Computed values

Task: estimate the harmonic transition-state theory on RPBE//rev-vdW-DF2 result for the reaction Al(CH3CH(CH2)CH3)* + H* → Al* + CH3CH(CH3)CH3* on Al/Cu-terminated η2-CuAl(001) (axes b < c < a) (remark: a lower minimum lies just before the saddle).
Answer: log10 of the forward reaction rate per site in s⁻¹ at unit coverages and 200 °C -1.6, log10 of the forward reaction rate per site in s⁻¹ at unit coverages and 300 °C 0.9 and log10 of the forward reaction rate per site in s⁻¹ at unit coverages and 400 °C 2.7

Q: What does harmonic transition-state theory on optB88-vdW//rev-vdW-DF2 give for the reaction SiHCl3* → SiCl3* + H* on Ni/Si-terminated NiSi(111) precovered with 0.6 iPr-dad per nm² (1.54 nm² cell, iPr-dad: 1,4-diisopropyl-1,4-diazabutadiene) (remark: the same calculation in rev-vdW-DF2 missed its lab check on clean surfaces' barriers; may be too fast, as any rise to the separated fragments isn't counted)?
A: The log₁₀ of the forward rate constant kf (s⁻¹) at 200 °C is 8.7, the log₁₀ of the forward rate constant kf (s⁻¹) at 300 °C is 9.2, the log₁₀ of the forward rate constant kf (s⁻¹) at 400 °C is 9.6 and the log10 of the probability of reaction per impinging gas molecule at 300 °C, provided the layer does not block it is -1.3.